gas-phase ion-pair formation e⁻ + CoCl2(NMe3) → CoCl(NMe3)⁺ + Cl⁻ + e⁻ by r2SCAN-D4//ωB97X-D3(BJ) (remark: not checked against measurements) -> thermochemical threshold energy at 0 K 7.26 eV
gas-phase dissociative ionization e⁻ + BF3(thf) → BF3 + THF⁺ + 2 e⁻, thf: tetrahydrofuran by B2GP-PLYP-D3(BJ)//ωB97X-D3(BJ) (remark: not checked against measurements) -> thermochemical threshold energy at 0 K 10.03 eV
the gas-phase dissociative electron attachment e⁻ + ZrCl4(AsH3) → ZrCl3(AsH3)⁻ + Cl by PBE0-D3(BJ)//ωB97X-D3(BJ) (remark: not checked against measurements) -> thermochemical threshold energy at 0 K 3.28 eV
the gas-phase dissociative electron attachment e⁻ + CuF(vtms) → CuF⁻ + SiMe3(vinyl), vtms: vinyltrimethylsilane by ωB97M-V//ωB97X-D3(BJ) (remark: not checked against measurements) -> thermochemical threshold energy at 0 K 0.70 eV